optPBE-vdW run on InGaNBi (Pmn21) finished: volume = 23.4 Å³ per atom
hybrid DFT (HSE06) run on TiNbNi2Zn2 (No. 164) finished: lowest optical phonon at the zone centre (negative if imaginary) = 99.30 cm⁻¹
DFT (LDA) run on alpha-SnSe (Pnma), +1.6% uniaxial strain along [100], other dimensions held (remark: without LO-TO splitting) finished: highest zone-center phonon frequency = 180 cm⁻¹
DFT (LDA) run on In2Al4P5As (No. 156) finished: formation energy = -0.44 eV per atom
PET-OMat-S (machine-learned potential) run on Pt3Sn2S2 (R-3m) finished: volume = 20.8 Å³ per atom
DFT (r2SCAN) run on Fe9Ge (No. 12) (remark: without LO-TO splitting) finished: highest zone-center phonon frequency = 319 cm⁻¹
DFT-PBEsol run on BaSr3Ge2Se8 (Pm) finished: volume = 28.2 Å³ per atom
HSE12s run on Mg3Y6Al2In (No. 71) finished: volume = 25.5 Å³ per atom
PBEsol+D3(BJ) run on Al4N3Sb (No. 25) finished: formation energy = -0.89 eV per atom
DFT-PBEsol run on Li2ZnSiS4 (No. 31) (remark: without LO-TO splitting) finished: highest zone-center phonon frequency = 536 cm⁻¹
BEEF-vdW run on RbGeH2 (No. 5) finished: formation energy = -0.15 eV per atom
DFT (LDA) run on SrCo2Sn2 (I4/mmm) finished: density of states within about 0.2 eV of the Fermi level = 0.753 states/eV per atom
HSEsol run on Cs3In2I5 (No. 12) finished: computed band gap = 3.11 eV
DFT (r2SCAN) run on Sc6Sn2SiTe3 (No. 12) finished: density of states within about 0.4 eV of the Fermi level = 0.241 states/eV per atom, highest zone-centre vibration of the computed cell = 293.7 cm⁻¹, energy of mixing from Sc2SiTe and Sc2SnTe in the R-3m structure = 7.075 meV/atom
DFT-PBEsol run on CsHgInI6 (P312) finished: formation energy = -0.83 eV per atom
DFT-PBEsol run on MgHg2Zn2S5 (No. 44) finished: lowest optical phonon at the zone centre (negative if imaginary) = 18.68 cm⁻¹